formula & symmetry & case & theory & theoretical band gap [eV] \\
\hline
ordered HfRhSb$_{0.75}$As$_{0.25}$ & P$\bar{4}$3m, #215 & - & LDA & 1.0 \\
ordered Sn$_{0.2}$Ge$_{0.8}$Se$_{0.6}$Te$_{0.4}$ & I4mm, #107 & +1% biaxial strain parallel to (110) & r²SCAN & 0.4 \\
C6H28N6S6Ge2 & P-1 & - & r²SCAN & 3.0 \\
MnTaSe$_3$ & P2$_1$/m, #11 & at a pressure of 4 GPa & HSEsol & 0.0 \\